{"formula": "amorphous InGaZnO4", "case": "Ga atom (bonded to 4 O; 3.73 Å from the defect) at an O vacancy holding two H (charge +2; as one H on metal and a hydroxyl; the missing O was bonded to 1 In and 2 Ga; nearest metals Ga at 1.9 Å, Ga at 2.1 Å, In at 2.3 Å, Zn at 2.9 Å and Zn at 3.1 Å)", "xc": "HSE06 on r²SCAN geometries", "remark": "such values missed their lab check; a learned potential made the glass; includes a lasting rearrangement of the glass; the sign means little, as η is near 1", "C_Q(⁷¹Ga) [MHz]": -6.9}